Calculated properties

first transition state in the aqueous cleavage of the Si-N bond of SiCl(OH)2-NHSiH3 (a cluster model of nitride with leftover Cl) by water (helped by NH3), 3 further explicit waters, etchant at 1 mol/L, associative path; at this point: Si-O forms and 2 H transfers; ωB97M-V/SMD//B3LYP-D4; Wiberg bond order (WBO) of the silicon–nitrogen bond to the leaving group: 0.78; net atomic charge of the silicon centre from intrinsic atomic orbitals: 1.72 e; intrinsic atomic orbital (IAO) charge of the departing nitrogen: -1.18 e; Si-O Wiberg bond order (forming bond): 0.40
bare a-Al₂O₃, one impact of a neutral 25 eV Ar atom, incident along the normal, aimed at a point 0.1 Å from the middle of the widest gap between the top atoms, on a line that passes 0.60 Å from O 1.6 Å below the top and 1.78 Å from Al 1.7 Å below the top, slab at 0 K, depths below the host's highest atom, negative above it; r2SCAN molecular dynamics (remark: one trajectory, not a mean; a learned potential made the glass); depth of the projectile at t = 45.1 fs: 1.38 Å; depth of the projectile at t = 86.9 fs: 1.66 Å; depth of the projectile at t = 137.7 fs: 0.73 Å; depth of the projectile at t = 173.8 fs: -0.48 Å; depth of the projectile at t = 189.9 fs: -1.10 Å; depth of the projectile at t = 221.6 fs: -2.32 Å
Ni3Sn4 in C2/m, (001) top surface, current along [010], single crystal with fully diffuse surfaces; r2SCAN + a Boltzmann size-effect model (remark: not checked against measurements; its bulk resistivity comes from a calculation that missed its lab check); resistivity of a 5 nm wide square wire at 295 K: 27.6 μΩ-cm; resistivity of a 10 nm wide square wire at 295 K: 18.2 μΩ-cm; resistivity of a 20 nm wide square wire at 295 K: 13.5 μΩ-cm
β-Si₃N₄ (0001) covered by 6.0 F and 6.0 NH per square nanometre, Hf atom (bonded to 4 Cl, and to F of the surface) of intact adsorbed HfCl4, coverage 0.67 per nm²; r2SCAN ΔSCF on r2SCAN+rVV10 geometries (remark: not checked against measurements; less sure for a transition metal in a compound); hafnium 4f7/2 core-electron binding energy shift (ΔCEBE) from Hf bonded to 4 Cl in gaseous HfCl₄: -1.11 eV; Hf 4f7/2 XPS shift due to initial-state effects, relative to Hf with 4 bonded Cl neighbors in HfCl₄ vapor: -0.25 eV; final-state relaxation contribution to the Hf 4f7/2 chemical shift from hafnium bonded to 4 chlorine atoms in the free HfCl₄ molecule: -0.86 eV
4H polytype of SiC (P6₃mc) with selenium substituted for 6.25% of its silicon atoms (3.0×10²¹ dopants per cm³), periodic array of neutral dopants, site beside 4 C (quasi-cubic), at the undoped r2SCAN lattice, second-lowest competing form, moved to the site beside 4 C (hexagonal), site symmetry 3m; r²SCAN (remark: not checked against measurements); energy relative to the preferred form with site symmetry m: 0.34 eV; mean bond distance between the selenium atom and its first neighbours: 2.077 Å; shortest bond length around Se: 2.026 Å; longest Se nearest-neighbor bond length: 2.229 Å; displacement Δr of Se relative to the host lattice site: 0.06 Å
gallium zinc oxide (amorphous, 1 Ga per 5 Zn), Zn atom (bonded to 5 O; 3.64 Å from the defect) at an O vacancy holding one H (charge +1; as H on metal; the missing O was bonded to 4 Zn; nearest metals Zn at 1.9 Å, Zn at 2.0 Å, Zn at 2.0 Å, Zn at 2.4 Å and Zn at 3.1 Å); HSE06 on r2SCAN geometries (remark: such values missed their lab check; a learned potential made the glass); QCC C_Q for Zn-67: -13.4 MHz
indium zinc oxide (amorphous, 1 In per 3 Zn), O atom (bonded to 4 Zn at 1.91 to 2.02 Å), defect-free, quenched sample 5; HSE06 on r2SCAN geometries (remark: such values missed their lab check; a learned potential made the glass); ¹⁷O C_Q: -1.84 MHz
3C-silicon carbide in F-43m, diffusion of silicon-site germanium via silicon vacancies, path: the lowest for long-range travel, charge -1; r²SCAN (remark: a change of spin could lower the barrier; a rival form or path lies close; not checked against measurements); energy barrier to migration with the cell volume changed hydrostatically by -1.5%: 3.698 eV; energy barrier to migration with the cell volume changed hydrostatically by +1.5%: 3.702 eV; lowest migration barrier over all orientations under -2% biaxial strain in the (001) plane: 3.415 eV; lowest migration barrier over all orientations under +2% biaxial strain in the (001) plane: 3.498 eV; lowest migration barrier over all orientations with uniaxial stress along [110] giving -1% strain: 3.567 eV; lowest migration barrier over all orientations with uniaxial stress along [110] giving +1% strain: 3.653 eV
C diffusion along the coherent interface of Rh(111) with Ru(0001), matched at 1:1 surface cells, rotated by 0°, Ru strained by -0.6% and -0.6%; RPBE (remark: the same calculation in r2SCAN missed its lab check; an idealized interface); energy penalty for substitutional occupancy by C relative to its most stable state there: 1.30 eV; energy penalty for interstitial occupancy by C relative to its most stable state there: 0.00 eV
HfO2 in Pca21, Zr on Hf's site next to a vacancy of O, charge +1, spin 1/2, on the O site with 3 Hf at a mean 2.10 Å, about C1 symmetry, nucleus: Zr with 6 O at 2.11 to 2.21 Å, part of the defect and with the most spin; HSE (remark: the electron may be partly the host's own); e²qQ/h (⁹¹Zr): -57.1 MHz; EFG asymmetry parameter η: 0.44; integrated spin magnetization in the atom's Voronoi volume: 0.281 electrons; s contribution to the site's PAW-sphere spin magnetisation: 0.028 electrons; spin-up minus spin-down p occupation in the atom's PAW sphere: 0.009 electrons; atomic d spin population ρd (PAW sphere): 0.081 electrons
indium gallium oxide (amorphous, 1 In per 5 Ga), O atom (bonded to 3 Ga; 3.56 Å from the defect) at an O vacancy with one H 2.9 Å away (charge -1; as H on metal; the missing O was bonded to 4 Ga; the metals nearest to the vacant site are Ga at 1.4 Å, Ga at 1.5 Å, Ga at 2.4 Å, Ga at 3.5 Å and Ga at 3.8 Å); r²SCAN (remark: not checked against measurements; a learned potential made the glass; metals trap two of the electrons, and in HSE06 such forms are almost never as stable as charge +1; without the cell's charged background, about 0.2 eV higher per unit of positive charge; with the core hole its sign may differ); O 1s XPS binding energy shift (initial-state approximation) referenced to the mean of all O sites in the defect-free film: -0.74 eV; initial-state O 1s core-level binding energy shift relative to the same atom in the defect-free structure: -0.08 eV
diamond cubic Si in Fd-3m, interstitial N next to interstitial O, net spin 1 μB at charge 0 and 0 μB at charge -1; HISS (remark: one charge is never the lowest (negative U); such values missed their lab check); spectral width of the emission at T = 0 K (h⁺ capture, initial q = -1): 0.17 eV
hexagonal lanthanum oxide in P-3m1, yttrium–hafnium complex (Y_La–Hf_La), in its lowest form at each charge; r²SCAN (remark: not checked against measurements); min eig(Pij), elastic dipole tensor, q = -1, EF − E_VBM = 0 (positive for expansion): -8.3 eV; intermediate principal value of the force dipole tensor (elastic dipole, positive for dilation of the crystal) in the -1 charge state, EF at the valence band top: -2.7 eV; highest principal component of the elastic dipole tensor, P_max (charge state -1, Fermi level at the valence band maximum, positive for expansion of the host): -0.6 eV
pristine Co(0001) slab, band of the bend of CH bonded to two C and Co (mixed with the bend of CH bonded to two C; the highest in wavenumber of 3 such; 2 modes per cell) at the reacting site after the step aniline → NHPh* + H* (aniline dissociates at a bond to H), 0.8 nm² cell; GGA-PBEsol (remark: such values missed their lab check in r2SCAN+rVV10; the product may have lower forms); intensity-weighted centroid of the harmonic frequencies: 1336 1/cm
InGaZnO₄ in a low-density amorphous state at 4.75 g/cm³, Ga atom (neighbours O at 1.78, 1.84, 1.86 and 1.97 Å; nearest metal Ga at 2.94 Å; 3.69 Å from the defect) at an O vacancy with one H 3.6 Å away (charge 0; as H on metal; the missing O was bonded to 1 In, 2 Ga and 1 Zn; the metals nearest to the vacant site are Ga at 1.8 Å, Zn at 2.7 Å, Ga at 3.0 Å, Ga at 3.4 Å and Ga at 3.7 Å); r²SCAN (remark: a learned potential made the glass; this form is never the stable one in HSE06); atomic s spin population ρs in the PAW sphere: 0.003 electrons; on-site p spin magnetisation within the PAW radius: 0.004 electrons; nd↑ − nd↓ in the atom's PAW sphere: 0.001 electrons
gaseous hydridodimethylaluminium (AlHMe2), Al atom (bonded to H and 2 C), isolated molecule; CCSD(T) with a fixed core hole on r2SCAN+rVV10 geometries (remark: its lab check passed, but lacked some of these elements); aluminum 2p3/2 core-electron binding energy shift (ΔCEBE) from Al bonded to 3 Cl in gaseous AlCl₃: -2.76 eV
bare rutile SnO2(110), band of the antisymmetric Sn-O stretch of O bonded to Mo and three Sn (the higher in wavenumber of 2 such; one mode per cell) at the reacting site after the step MoO2Cl2 → MoO2Cl* + Cl*, 1.3 nm² cell; GGA-PBEsol (remark: not checked against measurements; the product may have lower forms; less sure, as it couples to atoms that were held); out-of-plane IR intensity per cell: 0.4 km/mol
cleavage of Si-O in Si(CF₃)(OH)₂-OSiH₃ by HF in water, Si(CF₃)(OH)₂-OSiH₃ being a cluster model of either a low-k film or a silane monolayer, 3 further explicit waters, etchant at 1 mol/L, associative path; LC-ωPBE-D3(BJ)/SMD//B3LYP-D4 (remark: this method missed its lab check; the change with temperature is unreliable); log10 of the pseudo-first-order Eyring rate constant per bond in s⁻¹ at 80 °C and 1 mol/L etchant: 6.4
amorphous In-Ga-Zn oxide (In:Ga:Zn = 1:3:6), Zn atom (bonded to 4 O; 3.64 Å from the defect) at interstitial H (charge -1; as a hydroxyl; nearest metals Ga at 2.5 Å, Zn at 2.5 Å, In at 3.0 Å, In at 3.0 Å and Ga at 3.0 Å); HSE06 on r2SCAN geometries (remark: such values missed their lab check; a learned potential made the glass; it may ionize in a larger cell; metals trap two of the electrons, and in HSE06 such forms are almost never as stable as charge +1; the sign means little, as η is near 1); QCC C_Q for Zn-67: -13.0 MHz
amorphous 1:3:2 indium-gallium-zinc oxide, Zn atom (bonded to 3 O; 3.19 Å from the defect) at an O vacancy (charge 0; the missing O was bonded to 2 In, 1 Ga and 1 Zn; nearest metals In at 1.8 Å, Zn at 1.9 Å, In at 2.3 Å, Zn at 3.2 Å and Ga at 3.2 Å); r²SCAN (remark: not checked against measurements; a learned potential made the glass; includes a lasting rearrangement of the glass; with the core hole its sign may differ); Zn 1s XPS binding energy shift (initial-state approximation) referenced to the mean of all Zn sites in the defect-free film: 0.61 eV; initial-state Zn 1s core-level binding energy shift relative to the same atom in the defect-free structure: -0.16 eV
substitutional defect Sb_Se in an unsupported 1T-ZrSe₂ sheet one monolayer thick; HSE (remark: such values missed their lab check); ε(+/2+) − Ev: 0.31 eV; Ec − ε(+/2+): 0.90 eV; absolute (+2/+1) transition level (vacuum level = 0): -5.87 eV; ε(0/+) − Ev: 0.61 eV; Ec − ε(0/+): 0.60 eV; absolute (+1/0) transition level (vacuum level = 0): -5.57 eV
β-gallium oxide in C2/m, magnesium–germanium complex (Mg_Ga–Ge_Ga), charge +1, spin 1/2, on the Ga site with 4 O at a mean 1.84 Å and the Ga site with 6 O at a mean 2.00 Å, about C1 symmetry, nucleus: Mg with 6 O at 1.99 to 2.11 Å, part of the defect, 2.1 Å from the atom with the most spin; HSE (remark: the isotropic part lacks core polarization); isotropic part of the ²⁵Mg hyperfine tensor: 1.47 MHz; b(²⁵Mg) = (A∥ − a)/2: -0.21 MHz
S-for-Se substitution in suspended single-layer GeSe with puckered (phosphorene-like) structure; rev-vdW-DF2 (remark: not checked against measurements); ΔHf of the neutral defect vs. α-S and solid Se: -0.15 eV
Al3Ti in I4/mmm, antisite disorder, D022 structure, long-range order parameter 0.75, where 1 is ordered and 0 random, begun with parallel moments; LDA on PBEsol geometries (remark: relaxed without spin); average local moment magnitude: 0.00 μ_B; max. abs. site magnetic moment: 0.00 μ_B